{"compound": "zinc-blende BP", "space_group": "F-43m", "system": "Ag on B's site", "method": "DD-RSH-CAM", "r_min(Ag–P), charge state q = +2 [Å]": 2.25, "Ag displacement from the ideal lattice site, charge state +2 [Å]": 0.23, "r_min(Ag–P), charge state q = +1 [Å]": 2.26, "Ag displacement from the ideal lattice site, charge state +1 [Å]": 0.15, "r_min(Ag–P), charge state q = 0 [Å]": 2.25, "Ag displacement from the ideal lattice site, charge state 0 [Å]": 0.11}